First-principles data

compound	symmetry	system	functional	remark	result
hydrogen-free silicon oxycarbide glass with 9 atomic percent carbon (simulated as Si42C10O64)	-	reaction Si-O + H2O → Si-OH + H-O of one molecule with one Si-O bond, at one 1.61 Å bond picked as typical, with the attacked Si bonded to 4 O, and the leaving O to 2 Si at an angle of 129° to the bond	r²SCAN on r²SCAN+rVV10 geometries	barely checked against measurements; the glass is a bond-switching model; probably about 0.2 eV too low, to judge by coupled cluster on molecules; the attacked bond doesn't fully break	TS energy (relative to the isolated molecule and bare glass) 1.47 eV; activation energy relative to the molecule's lowest-energy state next to the bond 1.79 eV
the gas-phase ion-pair formation e⁻ + Ir(MeCp)(C2H4)2 → Ir(MeCp)(C2H4)⁻ + C2H4⁺ + e⁻	-	-	r²SCAN-D4//ωB97X-D3(BJ)	not checked against measurements	thermodynamic energy threshold E_thr at 0 K 11.48 eV
ScF3(100) surface at its five-coordinated site	-	reaction ScCl* + F* + SiCl4(g) → ScCl2* + SiFCl3(g) at a top Sc atom (originally bonded to 5 F), 1.62 nm² cell	ωB97M-V//r²SCAN+rVV10	not checked against measurements; a state may be metastable	reaction energy of the ligand's uptake -0.23 eV
Ruddlesden-Popper Sr2TiO4 with 2 K for Sr and 2 Ta for Ti in 4 formula units	-	lowest arrangement found, stress-free, space group P4mm, the ideal Ruddlesden-Popper cell's axes a ≤ b	LDA	not checked against measurements; functionals disagree on whether it's polar; the cell is polar, so this may be a frozen ferroelectric's response; its symmetry isn't settled; includes local shifts around the defects	ionic polarisation using formal charges 3.3 μC/cm²
bare Si(100) in the p(2×2) buckled-dimer reconstruction	-	F atom (bonded to Ta; F-Ta 1.88 Å; one of 3 alike) of intact adsorbed TaF5, coverage 0.85 per nm²	r²SCAN+rVV10	partly dissociated, with a bond stretched by over 18%	height above the topmost non-hydrogen atom of the adsorbate-free surface 2.1 Å
amorphous In2O3	-	In atom (with a share of the trapped electrons; neighbours O at 2.17, 2.25, 2.26 and 2.33 Å; nearest metal In at 3.12 Å; 1.92 Å from the defect) at an O vacancy (charge 0; the missing O was bonded to 3 In; nearest metals In at 1.9 Å, In at 2.4 Å, In at 3.1 Å, In at 3.7 Å and In at 3.8 Å)	r2SCAN	such values missed their lab check, which had only other elements; a learned potential made the glass; the structure isn't a minimum in HSE06; it may ionize in a larger cell; includes a lasting rearrangement of the glass	QCC C_Q for In-115 190 MHz; ηQ 0.73
PF2* → PF* + F* on the Al-terminated RuAl(100) surface	-	-	rev-vdW-DF2	not checked against measurements	reaction energy with each species adsorbed separately -1.56 eV
AlI⁺ formation from gas-phase AlOI (e⁻ + AlOI → AlI⁺ + O + 2e⁻)	-	-	CCSD(T)//ωB97X-D3(BJ)	not checked against measurements	thermodynamic energy threshold E_thr at 0 K 13.19 eV
gas-phase dissociation TaCl4(NEtMe)⁺ → TaCl3(NEtMe)⁺ + Cl	-	-	ωB97M-V//ωB97X-D3(BJ)	not checked against measurements; the ion is at best metastable	fragmentation energy at 0 K 1.71 eV
amorphous Al2O3 with 7.2 OH/nm²	-	CF3COOH adsorbed, 1.11 nm² cell, gas at 10 Pa	transition-state theory on ωB97M-V//r²SCAN+rVV10	not checked against measurements; one patch of a glass that a learned potential made; the slab has a lower form	log10 of the equilibrium fractional coverage of the molecular (non-dissociated) precursor state at 250 °C, ignoring its reactions -1.9
amorphous In-Ga-Zn oxide (In:Ga:Zn = 3:1:1)	-	Zn atom (bonded to 4 O at 1.90 to 2.14 Å), defect-free, quenched sample 4	HSE06 on r²SCAN geometries	such values missed their lab check; a learned potential made the glass	⁶⁷Zn NQCC (C_Q) 26.6 MHz
SiGe (F-43m) at 6.25% N occupancy of the Si site (1.5×10²¹ N atoms per cm³)	-	ordered alloy, periodic array of neutral dopants, at the undoped r2SCAN lattice, no spin-orbit coupling	TASK on r²SCAN geometries	not checked against measurements; the conduction band edge is ill-defined	E(lowest split CBM level, doped) − E_CBM(undoped) -0.508 eV; spectral weight of the lowest sublevel of the split CBM 19 %; conduction band edge shift ΔEc on doping (second-lowest split level) 0.118 eV; CB-edge spectral weight in the 2nd-lowest split level 73 %
wet-etch step in which F⁻(aq) cleaves the Si-Si bond of SiH2(OH)-Si(SiH3)(GeH3)2 (cluster model of SiGe)	-	3 further explicit waters, etchant at 1 mol/L, associative path	PBE0-D3(BJ)/SMD//B3LYP-D4	this method missed its lab check	ΔG of the reactant complex vs. separated reactants (25 °C) 19.1 kJ/mol; relative Gibbs energy of TS1 (Si-F formation, 25 °C, separated reactants taken as zero) 51.1 kJ/mol; Gibbs energy change from the separated reactants to the first intermediate (adduct) at 25 °C 38.1 kJ/mol; ΔG(TS2, Si–Si cleavage) vs. separated reactants at 25 °C 54.8 kJ/mol; ΔG of the second intermediate vs. separated reactants (bond broken, new group bound to the center, 25 °C) 23.5 kJ/mol; Gibbs free energy of TS3 (H transfer) relative to the separated reactants at 25 °C 28.4 kJ/mol
yttrium and scandium co-doped monoclinic HfO2 (P21/c) on 6.25% and 6.25% of cation sites respectively, with 3.12% of O sites vacant for charge compensation	-	stress-free, one quasi-random Hf28Y2Sc2O62 cell	LDA	not checked against measurements	average ion-clamped dielectric constant ε∞ 4.85
gaseous CH3C(CH2)CCH	-	10 Pa in 100 Pa of N2	unimolecular rate theory on ωB97M(2)//PBE0-D3(BJ)	the same calculation in ωB97M-V missed its lab check on main-group rates; faster routes may be missing	log k upper limit (base 10, k in s⁻¹) for total one-step unimolecular decomposition at 100 °C -36.0; log k upper limit (base 10, k in s⁻¹) for total one-step unimolecular decomposition at 200 °C -24.4; log k upper limit (base 10, k in s⁻¹) for total one-step unimolecular decomposition at 300 °C -16.8; log k upper limit (base 10, k in s⁻¹) for total one-step unimolecular decomposition at 400 °C -11.5; lower-limit temperature for total one-step unimolecular decomposition at 0.01 s⁻¹ 710 °C
the gas-phase dissociative ionization e⁻ + PO2I → POI⁺ + O + 2 e⁻	-	-	PBE0-D3(BJ)//ωB97X-D3(BJ)	not checked against measurements	thermodynamic energy threshold E_thr at 0 K 14.66 eV
Cu	Fm-3m, no. 225	aluminum as a solute on the (100) face, unreconstructed, with the step along [011], on the vicinal (9 -1 1) surface with terraces 11.4 Å wide, one Al per 7.6 Å of step, with Al attached to the step as an adatom	PBEsol	-	vertical distance above the unrelaxed step edge -0.10 Å; in-plane offset Δx from the unrelaxed step edge in the step-down direction 2.45 Å; minimum Al-Cu distance 2.43 Å
bare Mo(110)	-	reaction Mo(PhEt)2 → Mo(PhEt)* + PhEt* (Mo(PhEt)2 = bis(ethylbenzene)molybdenum) at a full inhibitor layer of bis(dimethylamino)dimethylsilane (bound by SiMe2(NMe2)2 → SiC6H17N2* + ½ H2; 2.0 per nm²), 1.54 nm² cell, gas at 10 Pa	transition-state theory on r²SCAN+rVV10	not checked against measurements; a by-product's leaving isn't counted; a higher saddle may lie on the way; a structure isn't fully relaxed; from a constrained structure, not a true saddle; the inhibitors move aside, over an unknown barrier; with estimated vibrations	log10(net TOF / s⁻¹) at 150 °C, without competing reactions -34.6; log10(net TOF / s⁻¹) at 250 °C, without competing reactions -28.2; log10(net TOF / s⁻¹) at 350 °C, without competing reactions -23.8
IrH(CO)3* → IrH(CO)2* + CO* on Ir(111)	-	-	harmonic transition-state theory on RPBE//rev-vdW-DF2	-	lg(k_fwd/s⁻¹) at 200 °C 12.8; lg(k_fwd/s⁻¹) at 300 °C 12.8; lg(k_fwd/s⁻¹) at 400 °C 12.8; 300 °C reverse rate constant per site at unit coverages, log10(k/s⁻¹) 7.4
Ru(0001) (clean surface)	-	reaction Ti(NMe2)4 → C8H23N4Ti* + H* (by C-H scission; Ti(NMe2)4 = tetrakis(dimethylamido)titanium) at a full inhibitor layer of acetylacetone (enol) (bound by Hacac → C5H7O2* + ½ H2; 2.5 per nm²), less one molecule per cell,, 1.57 nm² cell	r²SCAN+rVV10	not checked against measurements	apparent activation energy relative to the separated reactants -0.47 eV; activation barrier from the adsorbed state 0.52 eV; change in transition-state energy due to the inhibitor (inhibited − uninhibited, most favorable site on each) 2.87 eV; ΔE, separated reactants → adsorbed products -1.07 eV
pristine AlN(10-10) after adsorption of 1.1 HCl/nm²	-	0.93 nm² cell	r²SCAN+rVV10	-	change in the vacuum level from the unmodified surface, with potentials aligned deep in the slab 0.57 eV
AlN (wurtzite), Zn content 8.33% and Si content 8.33% of cation sites	-	(0001) film at +1% biaxial strain, one quasi-random Al40Zn4Si4N48 cell	r²SCAN+rVV10	this method missed its lab check	ε∞ (E ⊥ c) 4.36; ε∞,∥ 4.55
amorphous In-Zn oxide (In:Zn = 2:1)	-	O atom (bonded to 2 In and 1 Zn; 1.73 Å from the defect) at interstitial H (charge +1; as a hydroxyl; nearest metals Zn at 2.4 Å, In at 2.7 Å, In at 2.7 Å, Zn at 2.8 Å and In at 2.9 Å)	r2SCAN	not checked against measurements; a learned potential made the glass; includes a lasting rearrangement of the glass; without the cell's charged background, about 0.2 eV higher per unit of positive charge; with the core hole its sign may differ	O 1s BE shift (initial state only) vs. mean O BE of the defect-free film -0.17 eV; initial-state chemical shift of the O 1s XPS binding energy from the same atom's defect-free value 0.18 eV
a-Al2O3/a-InGaZnO4 stack	-	Ga atom (bonded to 4 O at 1.86 to 1.93 Å and 1 F at 1.91 Å; bonded to the added F; 0.8 Å into the amorphous InGaZnO4 from the interface) at an O vacancy with added F (charge +1; 2.3 Å into the amorphous InGaZnO4 from the interface) in a stack	HSE06	one small model of the interface	ground-state IAO charge of Ga 1.18 e
gas-phase dissociative electron attachment e⁻ + Si(O)MeF → Si(O)Me + F⁻	-	-	CCSD(T)//ωB97X-D3(BJ)	not checked against measurements	thermodynamic energy threshold E_thr at 0 K 3.10 eV
silyl-transfer reaction SiHCl3 + SiH4 → SiH3SiCl3 + H2 in the gas phase	-	-	transition-state theory with Eckart tunneling on CCSD(T)//ωB97X-D3(BJ)	not checked against measurements	log10(k∞/cm³ molecule⁻¹ s⁻¹) at 100 °C -55.0; log10(k∞/cm³ molecule⁻¹ s⁻¹) at 200 °C -46.3; log10(k∞/cm³ molecule⁻¹ s⁻¹) at 300 °C -40.5; log10(k∞/cm³ molecule⁻¹ s⁻¹) at 400 °C -36.4
AlMe3 adsorbed on 4H-SiC(000-1), with one H on each top C atom	-	coverage 1.02 per nm², intact	RPA+rSE@PBEsol//r²SCAN+rVV10	not checked against measurements; counts from the monomer, though the vapour can be largely dimers	adsorption energy E_ads (negative = exothermic) -0.41 eV
gas-phase dissociative electron attachment e⁻ + CF3CF=CHF → CHF=CF + CF3⁻	-	parent molecule: (Z)-1,2,3,3,3-pentafluoropropene	CCSD(T)//ωB97X-D3(BJ)	not checked against measurements	thermodynamic energy threshold E_thr at 0 K 2.96 eV
gaseous SiCl2(NMe2)	-	name: dichloro(dimethylamido)silicon	ωB97X-D3(BJ)	-	zero-point vibrational energy (ZPVE) 2.369 eV
vapor-phase conversion of MoOCl4 and Si2H6 into MoH(O)Cl3 and SiH3SiH2Cl by exchange of ligands	-	-	PBE0-D3(BJ)//ωB97X-D3(BJ)	not checked against measurements; part of the path wasn't followed, so the barrier may be higher	298 K activation enthalpy for the singlet channel measured from the separated-reactant asymptote 64.6 kJ/mol
gaseous TaCl4(dmae)	-	name: tetrachloro(2-dimethylaminoethoxo)tantalum	binary-encounter-Bethe (BEB) theory on Hartree-Fock orbitals with an ωB97M-V threshold	not checked against measurements; Hartree-Fock's electronic state may differ from DFT's	total ionization cross section at an incident electron energy of 12 eV 0.263 Å²; total ionization cross section at an incident electron energy of 15 eV 2.65 Å²; total ionization cross section at an incident electron energy of 20 eV 8.89 Å²; total ionization cross section at an incident electron energy of 30 eV 18.2 Å²; total ionization cross section at an incident electron energy of 50 eV 26.4 Å²; total ionization cross section at an incident electron energy of 70 eV 28.4 Å²
a-SnZnO_x (Sn:Zn = 2:1)	-	-	DD-PBE0	a learned potential made the glass; not checked against measurements	high-frequency dielectric constant 3.83